Formula & Symmetry & Functional & Film's extinction coefficient k at 365 nm & Film's refractive index n at 365 nm \\
\hline
La2Rh3Bi2 & Pmmn & r2SCAN+rVV10, with independent particles & 2.22 & 2.71 \\
hexagonal LiTl$_3$Mo$_2$O$_8$ & P6$_3$mc & r2SCAN with the gap of HSE06, with independent particles & 0.00 & 2.30 \\
CrB-type ZrPt & - & r2SCAN, with independent particles & 2.15 & 2.91 \\
rhombohedral Sr$_2$NiSi & R3m & r2SCAN, with independent particles & 1.24 & 1.24 \\
monoclinic HfVO$_4$ & C2/m & r2SCAN+U with the gap of HSE06, with independent particles & 0.14 & 2.23 \\
rhombohedral PbGeO$_3$ & R$\bar{3}$ & r2SCAN with the gap of HSE06, with independent particles & 0.00 & 2.09 \\
Y3HfN4 & C2/m & r2SCAN, with independent particles & 0.87 & 2.64 \\
cubic SrVO$_3$ & Pm$\bar{3}$m & r2SCAN, with independent particles & 0.97 & 2.44 \\
monoclinic Sr$_2$V$_3$O$_8$ & C2/m & r2SCAN+U with the gap of HSE06, with independent particles & 0.31 & 2.22 \\
tetragonal Ti$_4$MnPd$_3$ & P4/mmm & r2SCAN, with independent particles & 2.80 & 2.88 \\
cubic ZnCr$_5$Se$_8$ & F$\bar{4}$3m & r2SCAN, with independent particles & 1.56 & 2.88 \\
LiHoRh2 & Fm-3m & r2SCAN, with independent particles & 2.44 & 1.73 \\
orthorhombic Er$_2$FeGe$_4$ & Amm2 & r2SCAN, with independent particles & 2.73 & 2.82 \\
ScPb & I41/amd & r2SCAN, with independent particles & 3.05 & 2.05 \\
Ca3Ru4Ge4 & I-43m & r2SCAN, with independent particles & 2.05 & 2.53 \\
orthorhombic YMoB$_4$ & Pbam & r2SCAN+rVV10 with the gap of HSE06, with independent particles & 2.69 & 2.99 \\
cubic In$_3$GaSb$_4$ & P$\bar{4}$3m & r2SCAN+rVV10 with the gap of HSE06, with independent particles & 1.85 & 3.97 \\
cubic Mn$_3$Pd$_{20}$P$_6$ & Fm$\bar{3}$m & r2SCAN, with independent particles & 2.25 & 2.20 \\
Mn3Pd5 & Cmmm & r2SCAN, with independent particles & 2.99 & 2.05 \\
Ni3S4 & Fd-3m & r2SCAN, with independent particles & 2.34 & 1.71 \\
wolframite-type MnMoO4 & P2/c & r2SCAN with the gap of HSE06, with independent particles & 1.40 & 2.44 \\
triclinic LiNb$_2$O$_5$ & P1 & r2SCAN with the gap of HSE06, with independent particles & 0.28 & 2.30 \\
monoclinic K$_2$Ni$_5$Si$_4$ & C2/m & r2SCAN, with independent particles & 1.76 & 1.76 \\
Ru2FeSi & Fm-3m & r2SCAN, with independent particles & 3.32 & 2.66 \\
tetragonal GdPt$_2$Si$_2$ & P4/nmm & r2SCAN+rVV10, with independent particles & 1.84 & 2.55 \\
monoclinic SrRhCd & P2$_1$/c & r2SCAN, with independent particles & 2.48 & 1.67 \\
tetragonal Nb$_2$OsB$_2$ & P4/mnc & r2SCAN, with independent particles & 2.87 & 3.45 \\
monoclinic Ti$_3$Nb$_2$C$_4$ & C2/m & r2SCAN, with independent particles & 2.40 & 2.92 \\
hexagonal Fe$_3$GaGe$_2$ & P6/mmm & r2SCAN, with independent particles & 2.43 & 2.73 \\
Sm3Mg4Ga4 & Immm & r2SCAN, with independent particles & 2.78 & 2.23 \\
orthorhombic LiGdO$_2$ & Pnma & r2SCAN with the gap of HSE06, with independent particles & 0.00 & 1.96 \\
hexagonal MgRhP & P6$_3$/mmc & r2SCAN+rVV10, with independent particles & 2.19 & 1.81 \\